Calculated properties

- Cr₂Ca₃O₈ in C2: r²SCAN+U and HSE06 (remark: signs depend on the cell's orientation) piezoelectric modulus d14 1.3 pC/N, piezoelectric modulus d16 22.4 pC/N, piezoelectric modulus d21 11.2 pC/N, piezoelectric modulus d22 -8.6 pC/N, piezoelectric modulus d23 -1.3 pC/N, piezoelectric modulus d25 9.4 pC/N